Relaxed structures from a DFT study of Ge on Si's site at the perfect 60° dislocation in Si (Fd-3m)

They can include metastable forms and reference structures, such as a clean host or a free molecule. Learned potentials proposed many of the starting structures, and made any amorphous part.

The defect in the dipole's cell (GeSi575, charge -2), relaxed in r2SCAN:
576
Lattice="18.2425 -18.9558 -1.0481 21.6862 18.9558 0.6063 0 0 15.3992" pbc="T T T"
Si 23.82 -0.402 -0.178
Si 25.959 0.44 -0.188
Si 17.622 -2.762 -0.063
Si 19.843 -16.199 0.006
Si 22.118 -15.391 0.019
Si 20.049 -6.721 0.048
Si 22.26 -5.924 0.047
Si 15.471 -3.599 0.004
Si 22.105 -3.559 -0.034
Si 24.313 -2.739 -0.015
Si 15.51 -15.442 0.063
Si 15.655 -13.09 0.131
Si 22.287 -13.026 0.068
Si 17.859 -12.252 0.085
Si 24.555 -12.262 0.109
Si 17.897 -9.893 0.103
Si 24.6 -9.87 0.106
Si 20.107 -9.083 0.079
Si 13.496 -6.836 0.143
Si 26.844 -6.648 0.12
Si 15.638 -5.952 0.084
Si 29.097 -3.305 0.138
Si 11.285 -3.178 0.141
Si 13.544 -9.155 0.172
Si 26.853 -9.072 0.165
Si 29.094 -5.759 0.184
Si 11.344 -9.885 0.34
Si 31.538 -2.639 0.348
Si 10.879 -0.929 0.326
Si 9.118 -6.139 0.48
Si 38.802 -0.435 0.509
Si 32.252 -0.336 0.453
Si 34.526 0.388 0.515
Si 6.9 -6.777 0.602
Si 9.127 -3.852 0.586
Si 34.976 2.723 0.724
Si 4.962 -2.735 0.753
Si 30.813 3.836 0.891
Si 33.037 6.763 0.876
Si 5.416 -0.401 0.965
Si 7.692 0.318 1.033
Si 1.138 0.421 0.97
Si 30.82 6.124 0.998
Si 8.398 2.624 1.13
Si 28.593 9.871 1.139
Si 29.057 0.917 1.18
Si 28.655 3.165 1.338
Si 10.837 3.291 1.339
Si 10.842 5.744 1.294
Si 26.44 6.824 1.336
Si 13.084 9.057 1.313
Si 26.392 9.143 1.307
Si 24.282 13.077 1.347
Si 17.675 5.907 1.432
Si 24.299 5.937 1.394
Si 13.091 6.632 1.358
Si 19.887 6.706 1.431
Si 19.83 9.068 1.399
Si 15.337 9.855 1.372
Si 22.039 9.878 1.375
Si 15.382 12.247 1.37
Si 22.078 12.238 1.393
Si 17.65 13.012 1.41
Si 24.429 15.429 1.415
Si 15.62 2.722 1.494
Si 22.315 2.748 1.542
Si 17.829 3.543 1.514
Si 24.467 3.583 1.473
Si 17.82 15.376 1.46
Si 20.095 16.185 1.473
Si 13.969 -0.46 1.672
Si 20.537 -0.413 1.728
Si 16.108 0.385 1.661
Si 22.713 0.405 1.737
Si 27.191 -0.293 1.759
Si 18.779 -15.397 1.943
Si 18.753 -3.568 1.879
Si 25.546 -3.495 1.943
Si 14.367 -2.811 1.924
Si 20.937 -2.761 1.868
Si 16.55 -16.248 1.967
Si 18.948 -13.038 1.999
Si 21.182 -12.23 1.994
Si 21.228 -9.865 2.004
Si 16.8 -9.101 2.034
Si 23.464 -9.074 2.021
Si 16.736 -6.747 2.01
Si 23.423 -6.696 1.984
Si 18.921 -5.928 1.965
Si 25.657 -5.88 2.021
Si 12.353 -3.907 2.045
Si 27.788 -2.608 2.001
Si 14.592 -12.27 2.065
Si 14.617 -9.932 2.093
Si 27.976 -9.921 2.109
Si 30.226 -6.624 2.134
Si 12.429 -6.19 2.12
Si 32.512 -5.889 2.242
Si 10.237 -9.164 2.303
Si 32.637 -3.505 2.28
Si 34.977 -2.77 2.344
Si 31.186 0.704 2.272
Si 10.222 -6.862 2.365
Si 35.521 -0.446 2.435
Si 8.106 -2.945 2.547
Si 37.78 0.375 2.454
Si 5.85 -5.953 2.551
Si 5.915 -3.624 2.646
Si 33.98 3.602 2.668
Si 10.833 -0.897 2.772
Si 31.773 2.931 2.758
Si 34.07 5.935 2.771
Si 2.181 -0.392 2.895
Si 4.461 0.42 2.934
Si 8.553 -0.661 2.954
Si 4.961 2.751 2.991
Si 29.723 6.828 2.973
Si 29.696 9.132 3.035
Si 7.3 3.474 3.057
Si 7.426 5.863 3.091
Si 27.555 6.054 3.242
Si 9.71 6.602 3.195
Si 11.96 9.901 3.219
Si 25.302 9.944 3.226
Si 12.145 2.623 3.32
Si 14.283 5.873 3.304
Si 16.517 6.685 3.344
Si 23.191 6.729 3.318
Si 16.475 9.064 3.307
Si 23.131 9.084 3.294
Si 18.712 9.853 3.324
Si 18.758 12.219 3.333
Si 25.328 12.271 3.258
Si 20.994 13.027 3.329
Si 25.568 2.799 3.417
Si 14.392 3.49 3.383
Si 21.178 3.557 3.447
Si 27.656 3.729 3.368
Si 21.008 5.915 3.362
Si 21.167 15.386 3.387
Si 23.403 16.23 3.369
Si 12.68 0.303 3.498
Si 18.994 2.746 3.461
Si 17.217 -0.425 3.63
Si 19.381 0.399 3.623
Si 23.929 -0.389 3.684
Si 26.097 0.489 3.686
Si 15.482 -3.604 3.849
Si 22.109 -3.552 3.814
Si 17.629 -2.768 3.794
Si 24.325 -2.737 3.837
Si 19.845 -16.196 3.857
Si 15.494 -15.441 3.899
Si 22.116 -15.382 3.868
Si 22.287 -13.021 3.917
Si 17.857 -12.253 3.933
Si 20.107 -9.082 3.927
Si 20.051 -6.718 3.895
Si 15.637 -5.959 3.939
Si 22.264 -5.919 3.895
Si 11.207 -2.998 3.855
Si 15.649 -13.086 3.97
Si 24.554 -12.257 3.956
Si 17.897 -9.893 3.952
Si 24.6 -9.867 3.954
Si 26.852 -9.071 4.014
Si 13.508 -6.876 4.047
Si 26.842 -6.648 3.969
Si 29.09 -5.763 4.03
Si 29.085 -3.313 3.981
Si 13.547 -9.187 4.051
Si 11.34 -9.909 4.195
Si 31.508 -2.645 4.187
Si 32.079 -0.312 4.21
Si 9.127 -6.093 4.318
Si 34.423 0.398 4.322
Si 6.91 -6.75 4.444
Si 9.119 -3.793 4.411
Si 38.814 -0.442 4.364
Si 4.987 -2.736 4.62
Si 34.952 2.722 4.558
Si 33.027 6.736 4.734
Si 1.127 0.428 4.815
Si 30.817 3.78 4.766
Si 5.518 -0.413 4.856
Si 30.81 6.08 4.86
Si 7.862 0.297 4.971
Si 8.43 2.63 4.991
Si 28.596 9.896 4.983
Si 10.847 5.748 5.149
Si 26.428 6.863 5.131
Si 26.389 9.174 5.127
Si 10.851 3.298 5.198
Si 24.299 5.945 5.239
Si 13.094 6.633 5.209
Si 13.085 9.057 5.164
Si 15.337 9.853 5.224
Si 22.04 9.878 5.226
Si 15.383 12.242 5.222
Si 22.08 12.238 5.246
Si 24.288 13.073 5.209
Si 15.609 2.722 5.341
Si 28.729 2.984 5.322
Si 24.454 3.59 5.329
Si 17.672 5.904 5.284
Si 19.885 6.703 5.284
Si 19.829 9.067 5.251
Si 17.651 13.006 5.261
Si 17.822 15.368 5.31
Si 24.445 15.428 5.279
Si 20.094 16.182 5.321
Si 22.307 2.754 5.385
Si 17.826 3.537 5.365
Si 13.835 -0.504 5.495
Si 16.003 0.374 5.496
Si 20.551 -0.414 5.557
Si 22.716 0.41 5.551
Si 18.758 -3.571 5.732
Si 20.941 -2.761 5.718
Si 27.255 -0.317 5.68
Si 16.535 -16.244 5.809
Si 18.771 -15.4 5.791
Si 18.944 -13.041 5.849
Si 21.179 -12.234 5.845
Si 23.42 -6.7 5.835
Si 18.929 -5.93 5.816
Si 12.281 -3.74 5.808
Si 25.544 -3.505 5.796
Si 14.369 -2.814 5.761
Si 14.609 -12.284 5.92
Si 21.225 -9.867 5.854
Si 16.806 -9.099 5.884
Si 23.462 -9.079 5.871
Si 16.745 -6.744 5.86
Si 12.381 -6.065 5.937
Si 25.654 -5.887 5.874
Si 27.791 -2.638 5.858
Si 14.634 -9.957 5.953
Si 27.977 -9.916 5.959
Si 30.227 -6.617 5.983
Si 10.24 -9.146 6.144
Si 32.511 -5.877 6.088
Si 32.637 -3.489 6.121
Si 10.213 -6.842 6.204
Si 34.977 -2.765 6.187
Si 35.478 -0.434 6.244
Si 31.384 0.647 6.225
Si 37.758 0.379 6.283
Si 5.867 -5.949 6.407
Si 8.167 -2.945 6.421
Si 29.104 0.883 6.405
Si 5.958 -3.616 6.511
Si 34.022 3.61 6.531
Si 31.831 2.931 6.631
Si 34.087 5.939 6.627
Si 2.163 -0.389 6.725
Si 4.422 0.432 6.744
Si 4.962 2.756 6.833
Si 29.714 6.849 6.813
Si 8.754 -0.719 6.912
Si 7.301 3.49 6.898
Si 7.426 5.873 6.936
Si 29.699 9.15 6.875
Si 9.71 6.609 7.044
Si 27.584 3.893 7.131
Si 27.507 6.177 7.057
Si 23.136 9.086 7.145
Si 11.961 9.906 7.069
Si 25.319 9.92 7.085
Si 25.345 12.258 7.113
Si 12.147 2.592 7.179
Si 14.389 3.48 7.236
Si 14.279 5.865 7.157
Si 21.015 5.914 7.213
Si 16.513 6.68 7.195
Si 23.2 6.732 7.169
Si 16.473 9.059 7.158
Si 18.709 9.85 7.174
Si 18.755 12.216 7.184
Si 20.989 13.024 7.179
Si 21.159 15.382 7.235
Si 23.388 16.234 7.211
Si 18.997 2.746 7.311
Si 25.569 2.797 7.254
Si 21.182 3.554 7.3
Si 17.216 -0.42 7.444
Si 12.743 0.276 7.424
Si 23.827 -0.4 7.517
Si 19.394 0.398 7.452
Si 25.967 0.446 7.507
Si 17.621 -2.763 7.637
Si 19.844 -16.199 7.705
Si 22.119 -15.39 7.718
Si 20.05 -6.721 7.748
Si 22.261 -5.922 7.746
Si 15.471 -3.599 7.704
Si 22.106 -3.558 7.665
Si 24.315 -2.737 7.684
Si 15.509 -15.442 7.762
Si 15.655 -13.09 7.831
Si 22.287 -13.026 7.768
Si 17.859 -12.252 7.785
Si 24.556 -12.261 7.808
Si 17.898 -9.893 7.803
Si 24.6 -9.87 7.806
Si 20.107 -9.083 7.778
Si 13.496 -6.836 7.842
Si 26.845 -6.647 7.82
Si 15.638 -5.952 7.783
Si 29.1 -3.305 7.839
Si 11.285 -3.178 7.841
Si 13.544 -9.155 7.872
Si 26.853 -9.071 7.865
Si 29.095 -5.759 7.884
Si 11.343 -9.885 8.039
Si 31.539 -2.638 8.048
Si 10.878 -0.929 8.026
Si 32.246 -0.332 8.146
Si 9.118 -6.139 8.18
Si 38.804 -0.435 8.207
Si 34.523 0.387 8.212
Si 6.9 -6.777 8.302
Si 9.127 -3.852 8.286
Si 34.976 2.721 8.424
Si 4.962 -2.735 8.453
Si 30.81 3.839 8.591
Si 33.037 6.763 8.576
Si 5.417 -0.401 8.665
Si 7.692 0.318 8.733
Si 1.14 0.421 8.668
Si 30.819 6.126 8.697
Si 8.398 2.624 8.83
Si 28.593 9.871 8.839
Si 29.059 0.915 8.853
Si 28.652 3.164 9.034
Si 10.837 3.291 9.039
Si 10.842 5.744 8.994
Si 26.439 6.825 9.033
Si 13.084 9.056 9.013
Si 26.392 9.144 9.005
Si 24.282 13.076 9.047
Si 17.675 5.907 9.132
Si 24.298 5.938 9.094
Si 13.091 6.632 9.058
Si 19.887 6.706 9.13
Si 19.83 9.068 9.099
Si 15.337 9.854 9.072
Si 22.039 9.878 9.075
Si 15.382 12.246 9.069
Si 22.078 12.237 9.093
Si 17.65 13.011 9.11
Si 24.429 15.428 9.115
Si 15.62 2.722 9.194
Si 22.313 2.748 9.241
Si 17.829 3.543 9.214
Si 24.464 3.584 9.174
Si 17.82 15.376 9.159
Si 20.096 16.185 9.172
Si 13.969 -0.46 9.371
Si 20.537 -0.413 9.425
Si 16.108 0.385 9.361
Si 22.714 0.405 9.432
Si 27.193 -0.291 9.453
Si 18.78 -15.396 9.642
Si 18.753 -3.568 9.578
Si 25.547 -3.495 9.642
Si 14.367 -2.81 9.623
Si 20.938 -2.761 9.567
Si 16.551 -16.248 9.665
Si 18.949 -13.038 9.698
Si 21.182 -12.23 9.694
Si 21.228 -9.865 9.703
Si 16.801 -9.1 9.733
Si 23.464 -9.074 9.72
Si 16.737 -6.747 9.709
Si 23.423 -6.696 9.683
Si 18.921 -5.928 9.665
Si 25.657 -5.88 9.721
Si 12.353 -3.907 9.744
Si 27.788 -2.607 9.698
Si 14.592 -12.27 9.764
Si 14.617 -9.932 9.792
Si 27.976 -9.921 9.809
Si 30.227 -6.624 9.833
Si 12.429 -6.19 9.82
Si 32.512 -5.888 9.942
Si 10.237 -9.163 10.003
Si 32.637 -3.505 9.979
Si 34.978 -2.771 10.044
Si 31.185 0.706 9.967
Si 10.222 -6.862 10.064
Si 35.524 -0.447 10.129
Si 8.106 -2.945 10.247
Si 37.782 0.375 10.15
Si 5.85 -5.953 10.251
Si 5.915 -3.624 10.346
Si 33.98 3.603 10.366
Si 10.832 -0.897 10.473
Si 31.771 2.932 10.456
Si 34.07 5.936 10.471
Si 2.181 -0.393 10.595
Si 4.461 0.419 10.634
Si 8.553 -0.661 10.654
Si 4.961 2.751 10.691
Si 29.724 6.828 10.674
Si 29.696 9.132 10.734
Si 7.301 3.474 10.757
Si 7.426 5.862 10.79
Si 27.553 6.056 10.938
Si 9.71 6.602 10.895
Si 11.96 9.901 10.919
Si 25.302 9.943 10.925
Si 12.145 2.623 11.02
Si 14.283 5.873 11.004
Si 16.517 6.685 11.044
Si 23.191 6.729 11.018
Si 16.475 9.064 11.007
Si 23.131 9.084 10.993
Si 18.712 9.853 11.024
Si 18.758 12.219 11.033
Si 25.328 12.27 10.958
Si 20.994 13.027 11.029
Si 25.566 2.799 11.117
Si 14.392 3.49 11.083
Si 21.178 3.557 11.147
Si 27.652 3.732 11.061
Si 21.008 5.915 11.062
Si 21.167 15.386 11.087
Si 23.403 16.23 11.069
Si 12.681 0.303 11.198
Si 18.994 2.746 11.161
Si 17.219 -0.425 11.329
Si 19.383 0.399 11.322
Si 23.925 -0.39 11.379
Si 26.092 0.487 11.378
Si 15.482 -3.603 11.549
Si 22.108 -3.553 11.513
Si 17.63 -2.768 11.493
Si 24.324 -2.739 11.536
Si 19.844 -16.195 11.556
Si 15.495 -15.44 11.597
Si 22.116 -15.382 11.567
Si 22.287 -13.021 11.617
Si 17.857 -12.253 11.632
Si 20.107 -9.082 11.626
Si 20.051 -6.718 11.594
Si 15.638 -5.958 11.639
Si 22.264 -5.92 11.594
Si 11.207 -2.998 11.555
Si 15.65 -13.085 11.668
Si 24.554 -12.257 11.655
Si 17.897 -9.893 11.651
Si 24.6 -9.868 11.654
Si 26.852 -9.072 11.713
Si 13.509 -6.874 11.746
Si 26.842 -6.649 11.668
Si 29.09 -5.763 11.729
Si 29.085 -3.313 11.679
Si 13.548 -9.186 11.751
Si 11.341 -9.907 11.894
Si 31.508 -2.645 11.887
Si 32.089 -0.314 11.902
Si 9.127 -6.093 12.017
Si 34.431 0.398 12.016
Si 6.91 -6.75 12.144
Si 9.119 -3.793 12.111
Si 38.813 -0.441 12.063
Si 4.987 -2.736 12.32
Si 34.954 2.723 12.256
Si 33.028 6.739 12.433
Si 1.126 0.428 12.514
Si 30.821 3.782 12.465
Si 5.517 -0.412 12.556
Si 30.813 6.082 12.56
Si 7.862 0.297 12.671
Si 8.43 2.63 12.691
Si 28.597 9.895 12.683
Si 10.847 5.748 12.848
Si 26.428 6.861 12.831
Si 26.39 9.173 12.827
Si 10.851 3.298 12.897
Si 24.299 5.945 12.939
Si 13.094 6.633 12.909
Si 13.085 9.057 12.864
Si 15.337 9.853 12.924
Si 22.04 9.878 12.926
Si 15.383 12.242 12.922
Si 22.08 12.239 12.945
Si 24.288 13.072 12.908
Si 15.61 2.722 13.041
Si 28.728 3.007 13.013
Si 24.455 3.589 13.029
Si 17.672 5.904 12.983
Si 19.885 6.703 12.984
Si 19.829 9.067 12.951
Si 17.651 13.006 12.96
Si 17.822 15.368 13.009
Si 24.445 15.427 12.979
Si 20.094 16.182 13.021
Si 22.307 2.753 13.085
Si 17.826 3.537 13.065
Si 13.836 -0.504 13.194
Si 16.004 0.374 13.196
Si 20.552 -0.414 13.257
Si 22.716 0.41 13.25
Si 18.758 -3.571 13.431
Si 20.942 -2.761 13.417
Si 27.215 -0.343 13.376
Si 16.535 -16.243 13.508
Si 18.771 -15.4 13.49
Si 18.943 -13.042 13.549
Si 21.178 -12.235 13.545
Si 23.416 -6.704 13.534
Si 18.929 -5.929 13.516
Si 12.281 -3.74 13.508
Si 25.537 -3.513 13.495
Si 14.369 -2.813 13.461
Si 14.612 -12.282 13.62
Si 21.224 -9.869 13.553
Si 16.807 -9.097 13.584
Si 23.46 -9.081 13.57
Si 16.746 -6.743 13.56
Si 12.381 -6.065 13.636
Si 25.65 -5.893 13.573
Si 27.783 -2.65 13.555
Si 14.636 -9.955 13.652
Si 27.977 -9.916 13.658
Si 30.227 -6.616 13.682
Si 10.24 -9.146 13.843
Si 32.511 -5.877 13.787
Si 32.638 -3.489 13.821
Si 10.213 -6.842 13.904
Si 34.977 -2.765 13.886
Si 35.479 -0.434 13.943
Si 31.433 0.651 13.922
Si 37.758 0.379 13.982
Si 5.867 -5.949 14.106
Si 8.167 -2.945 14.121
Ge 29.114 0.851 14.085
Si 5.958 -3.616 14.21
Si 34.029 3.616 14.229
Si 31.841 2.937 14.328
Si 34.091 5.944 14.326
Si 2.161 -0.388 14.425
Si 4.421 0.432 14.443
Si 4.961 2.757 14.533
Si 29.714 6.847 14.513
Si 8.754 -0.719 14.612
Si 7.3 3.49 14.597
Si 7.425 5.873 14.635
Si 29.699 9.149 14.575
Si 9.71 6.609 14.744
Si 27.585 3.893 14.833
Si 27.506 6.176 14.759
Si 23.136 9.086 14.844
Si 11.961 9.906 14.768
Si 25.32 9.919 14.785
Si 25.345 12.257 14.813
Si 12.147 2.592 14.878
Si 14.389 3.48 14.936
Si 14.279 5.865 14.856
Si 21.016 5.913 14.913
Si 16.513 6.681 14.894
Si 23.2 6.732 14.869
Si 16.473 9.059 14.857
Si 18.709 9.85 14.874
Si 18.755 12.216 14.883
Si 20.989 13.024 14.878
Si 21.159 15.383 14.935
Si 23.388 16.235 14.911
Si 18.998 2.745 15.011
Si 25.571 2.793 14.953
Si 21.183 3.553 15
Si 17.217 -0.42 15.144
Si 12.743 0.276 15.123
Si 19.395 0.398 15.153
